First-principles data

CsK2HgF6 in P21/c by DFT-r2SCAN → ⟨q_Bader⟩(Cs) 0.93 e, ⟨q_Bader⟩(K) 0.90 e, ⟨q_Bader⟩(Hg) 1.59 e, ⟨q_Bader⟩(F) -0.72 e
LaAu2Zn3 in P6/mmm by DFT-r2SCAN → ⟨q_Bader⟩(La) 1.55 e, ⟨q_Bader⟩(Au) -0.91 e, ⟨q_Bader⟩(Zn) 0.09 e
strontium hydroxide iodide (Sr(OH)I) in C2/m by DFT-r2SCAN → ⟨q_Bader⟩(Sr) 1.62 e, ⟨q_Bader⟩(O) -1.37 e, ⟨q_Bader⟩(H) 0.55 e, ⟨q_Bader⟩(I) -0.79 e
FrLi(NH2)2 in P6222 by DFT-r2SCAN → ⟨q_Bader⟩(Fr) 0.81 e, ⟨q_Bader⟩(Li) 0.89 e, ⟨q_Bader⟩(N) -1.38 e, ⟨q_Bader⟩(H) 0.26 e
ScRuAs in P-62m by DFT-r2SCAN → ⟨q_Bader⟩(Sc) 1.60 e, ⟨q_Bader⟩(Ru) -0.59 e, ⟨q_Bader⟩(As) -1.01 e
Mg4Pt5Al in P4/mmm by DFT-r2SCAN → ⟨q_Bader⟩(Mg) 1.62 e, ⟨q_Bader⟩(Pt) -1.74 e, ⟨q_Bader⟩(Al) 2.23 e
C8H16CuF6N4O4 in C2/c by r2SCAN+rVV10 → ⟨q_Bader⟩(N) -1.13 e, ⟨q_Bader⟩(H) 0.24 e, ⟨q_Bader⟩(Cu) 1.08 e, ⟨q_Bader⟩(C) 1.09 e, ⟨q_Bader⟩(O) -1.26 e, ⟨q_Bader⟩(F) -0.68 e
A15 V3Au in Pm-3n by DFT-r2SCAN → ⟨q_Bader⟩(V) 0.68 e, ⟨q_Bader⟩(Au) -2.04 e
Sc3CoSi2 in Pnma by DFT-r2SCAN → ⟨q_Bader⟩(Sc) 1.49 e, ⟨q_Bader⟩(Co) -1.08 e, ⟨q_Bader⟩(Si) -1.69 e
Nb6WPt in I4/mmm by DFT-r2SCAN → ⟨q_Bader⟩(Nb) 0.39 e, ⟨q_Bader⟩(W) -0.66 e, ⟨q_Bader⟩(Pt) -1.68 e
Gd2RuGa6 in Fm-3m by DFT-r2SCAN → ⟨q_Bader⟩(Gd) 1.48 e, ⟨q_Bader⟩(Ru) -0.78 e, ⟨q_Bader⟩(Ga) -0.36 e
C6H8CdN10O2 in Fdd2 by r2SCAN+rVV10 → ⟨q_Bader⟩(Cd) 1.36 e, ⟨q_Bader⟩(C) 1.00 e, ⟨q_Bader⟩(O) -1.24 e, ⟨q_Bader⟩(N) -0.64 e, ⟨q_Bader⟩(H) 0.19 e
Ca2Pt2Sn in C2/c by DFT-r2SCAN → ⟨q_Bader⟩(Ca) 1.40 e, ⟨q_Bader⟩(Pt) -1.37 e, ⟨q_Bader⟩(Sn) -0.06 e
Ag2CuPdCl6 in P1 by r2SCAN+U+rVV10 → ⟨q_Bader⟩(Ag) 0.63 e, ⟨q_Bader⟩(Cu) 0.95 e, ⟨q_Bader⟩(Pd) 0.69 e, ⟨q_Bader⟩(Cl) -0.48 e
Pt6Cu5Si in Immm by DFT-r2SCAN → ⟨q_Bader⟩(Pt) -0.56 e, ⟨q_Bader⟩(Cu) 0.39 e, ⟨q_Bader⟩(Si) 1.43 e
K2RhS2 in Immm by DFT-r2SCAN → ⟨q_Bader⟩(K) 0.80 e, ⟨q_Bader⟩(Rh) 0.24 e, ⟨q_Bader⟩(S) -0.91 e